{"compound": "Cd4MgS4Se", "space_group": "R3m, rhombohedral", "system": "biaxially strained by +1.6% in the (11-20) plane", "method": "r2SCAN", "strain-induced change in total energy [meV/atom]": 3.632, "mean in-plane normal stress in the tension-positive convention [GPa]": 1.429}
{"compound": "GeIKO6", "space_group": "P312, trigonal", "system": "+2.4% strain along the [1-100] axis, no transverse cell relaxation", "method": "PBEsol", "strain-induced change in total energy [meV/atom]": 4.841, "uniaxial tensile stress (negative in compression) [GPa]": 4.312}
{"compound": "scandium dioxide", "space_group": "C2/m, monoclinic", "system": "+3% [100] uniaxial strain", "method": "r2SCAN", "strain-induced change in total energy [meV/atom]": 7.306, "uniaxial tensile stress (negative in compression) [GPa]": 7.504}
{"compound": "ClH6IO2", "space_group": "R3m, rhombohedral", "system": "-3% equibiaxial strain in (0001), other strain components zero", "method": "PET-MAD-S 1.6+D3(BJ) (machine-learned potential)", "strain-induced change in total energy [meV/atom]": 4.000, "mean in-plane normal stress in the tension-positive convention [GPa]": -1.668}
{"compound": "wurtzite zinc selenide", "system": "-0.5% [11-20] uniaxial strain", "method": "rMS-RPBEl", "strain-induced change in total energy [meV/atom]": 0.132, "uniaxial tensile stress (negative in compression) [GPa]": -0.376}
{"compound": "Mg3O5Sr2", "space_group": "Immm, orthorhombic", "system": "-0.8% [001] uniaxial strain", "method": "SevenNet-l3i5+D3(BJ) (machine-learned potential)", "strain-induced change in total energy [meV/atom]": 0.486, "uniaxial tensile stress (negative in compression) [GPa]": -1.522}
{"compound": "copper germanium sulfide", "space_group": "Imm2, orthorhombic", "system": "-2.25% [010] uniaxial strain", "method": "HSE06", "strain-induced change in total energy [meV/atom]": 3.028, "uniaxial tensile stress (negative in compression) [GPa]": -2.310}
{"compound": "Al2B6N5P3", "space_group": "P3m1, trigonal", "system": "-4.5% equibiaxial strain in (0001), other strain components zero", "method": "r2SCAN", "strain-induced change in total energy [meV/atom]": 70.53, "mean in-plane normal stress in the tension-positive convention [GPa]": -28.05}
{"compound": "CsLa2O4Rb", "space_group": "P-6m2, hexagonal", "system": "biaxially strained by -1.5% in the (0001) plane", "method": "r²SCAN+D3(BJ)", "strain-induced change in total energy [meV/atom]": 5.670, "mean in-plane normal stress in the tension-positive convention [GPa]": -3.050}
{"compound": "Ga4B2As3Sb3", "space_group": "P3m1", "system": "+0.5% biaxial strain in the (0001) plane", "method": "PBEsol", "strain-induced change in total energy [meV/atom]": 0.455, "mean in-plane normal stress in the tension-positive convention [GPa]": 0.666}
{"compound": "barium nickelate", "space_group": "P6_3mc, hexagonal", "system": "+2.4% [1-100] uniaxial strain", "method": "PBEsol", "strain-induced change in total energy [meV/atom]": 3.029, "uniaxial tensile stress (negative in compression) [GPa]": 3.053}
{"compound": "Hf2Se8SnZr", "space_group": "P3m1, trigonal", "system": "sheared by +2.4% between the [11-20] and [0001] axes", "method": "optB88-vdW", "strain-induced change in total energy [meV/atom]": 0.417, "σ_shear [GPa]": 0.217}
{"compound": "Co2MnSn3", "space_group": "Cmmm, orthorhombic", "system": "+2% equibiaxial strain in (100), other strain components zero", "method": "r2SCAN", "remark": "doubtful: the cells may be in different spin or electronic states, so their differences needn't come from the stated change", "strain-induced change in total energy [meV/atom]": 2.405, "mean in-plane normal stress in the tension-positive convention [GPa]": 0.971}
{"compound": "AlInS4Zn", "space_group": "I-4, tetragonal", "system": "biaxially strained by +3% in the (100) plane", "method": "rev-vdW-DF2", "strain-induced change in total energy [meV/atom]": 6.719, "mean in-plane normal stress in the tension-positive convention [GPa]": 1.623}
{"compound": "ordered Mg0.4Cd0.6Se", "space_group": "I-4m2, tetragonal", "system": "+1% equibiaxial strain in (001), other strain components zero", "method": "r2SCAN", "strain-induced change in total energy [meV/atom]": 1.858, "mean in-plane normal stress in the tension-positive convention [GPa]": 1.043}
{"compound": "CdSnPAs", "space_group": "I212121", "system": "+2% biaxial strain in the (100) plane, other dimensions held", "method": "r2SCAN", "strain-induced change in total energy [meV/atom]": 8.556, "mean in-plane normal stress in the tension-positive convention [GPa]": 2.432}
{"compound": "titanium orthosilicate", "space_group": "I-4, tetragonal", "system": "biaxially strained by -1.5% in the (001) plane", "method": "r2SCAN", "strain-induced change in total energy [meV/atom]": -0.547, "mean in-plane normal stress in the tension-positive convention [GPa]": 0.096}
{"compound": "Ba4GeS4Se4Si", "space_group": "Pm, monoclinic", "system": "-0.75% [010] uniaxial strain", "method": "r²SCAN+D3(BJ)-ATM", "strain-induced change in total energy [meV/atom]": 0.307, "uniaxial tensile stress (negative in compression) [GPa]": -0.462}
{"compound": "B5P3Sb2", "space_group": "R3m, rhombohedral", "system": "biaxially strained by +2% in the (0001) plane", "method": "SevenNet-0+D3(BJ) (machine-learned potential)", "strain-induced change in total energy [meV/atom]": 9.028, "mean in-plane normal stress in the tension-positive convention [GPa]": 5.117}
{"compound": "Al2MgSe4", "space_group": "I-42m, tetragonal", "system": "biaxially strained by +3% in the (001) plane", "method": "TM", "strain-induced change in total energy [meV/atom]": 10.60, "mean in-plane normal stress in the tension-positive convention [GPa]": 2.218}
{"compound": "magnesium indium selenide", "space_group": "I-42m, tetragonal", "system": "biaxially strained by -0.8% in the (110) plane", "method": "r2SCAN", "strain-induced change in total energy [meV/atom]": 0.839, "mean in-plane normal stress in the tension-positive convention [GPa]": -0.592}
{"compound": "O3Sr2Zn", "space_group": "Pnma, orthorhombic", "system": "biaxially strained by +2% in the (100) plane", "method": "r2SCAN", "strain-induced change in total energy [meV/atom]": 5.375, "mean in-plane normal stress in the tension-positive convention [GPa]": 2.834}
{"compound": "aluminum monoxycarbide", "space_group": "R-3m, rhombohedral", "system": "biaxially strained by +1% in the (11-20) plane", "method": "vdW-DF", "strain-induced change in total energy [meV/atom]": 2.382, "mean in-plane normal stress in the tension-positive convention [GPa]": 3.564}
{"compound": "zirconium germanate", "space_group": "I4_1/amd, tetragonal", "system": "biaxially strained by +0.5% in the (001) plane", "method": "optPBE-vdW", "strain-induced change in total energy [meV/atom]": 0.481, "mean in-plane normal stress in the tension-positive convention [GPa]": 1.567}
{"compound": "CGe2Si5", "space_group": "I-42m, tetragonal", "system": "sheared by +1.5% between the [110] and [001] axes", "method": "r2SCAN", "strain-induced change in total energy [meV/atom]": 1.222, "σ_shear [GPa]": 1.478}
{"compound": "Ba2LaO6Ta", "space_group": "R-3, rhombohedral", "system": "biaxially strained by +2.4% in the (10-10) plane", "method": "r2SCAN", "strain-induced change in total energy [meV/atom]": 6.400, "mean in-plane normal stress in the tension-positive convention [GPa]": 3.642}
{"compound": "cubic zirconium(IV) nitride", "system": "biaxially strained by -2% in the (001) plane", "method": "r²SCAN+SOC", "strain-induced change in total energy [meV/atom]": 13.02, "mean in-plane normal stress in the tension-positive convention [GPa]": -9.847}
{"compound": "zinc-blende HgSe", "space_group": "F-43m", "system": "-1.5% uniaxial strain along [111]", "method": "PBEsol", "strain-induced change in total energy [meV/atom]": 1.146, "uniaxial tensile stress (negative in compression) [GPa]": -0.845}
{"compound": "AlAs3Ga4Sb2", "space_group": "R3m, rhombohedral", "system": "biaxially strained by -1.2% in the (10-10) plane", "method": "PET-OMAD-S+D3(BJ) (machine-learned potential)", "strain-induced change in total energy [meV/atom]": 2.602, "mean in-plane normal stress in the tension-positive convention [GPa]": -1.453}
{"compound": "Ca4Cl5P", "space_group": "C2/m, monoclinic", "system": "+2% strain along the [100] axis, no transverse cell relaxation", "method": "WC", "strain-induced change in total energy [meV/atom]": 2.035, "uniaxial tensile stress (negative in compression) [GPa]": 1.156}
{"compound": "MgAl2O4 spinel", "space_group": "Fd-3m", "system": "-3% biaxial strain in the (110) plane, other dimensions held", "method": "rigid-ion Morse (force field)", "strain-induced change in total energy [meV/atom]": 27.48, "mean in-plane normal stress in the tension-positive convention [GPa]": -16.62}
{"compound": "thorium nitride bromide", "space_group": "P4/nmm, tetragonal", "system": "biaxially strained by -1% in the (001) plane", "method": "r2SCAN", "strain-induced change in total energy [meV/atom]": 1.932, "mean in-plane normal stress in the tension-positive convention [GPa]": -1.410}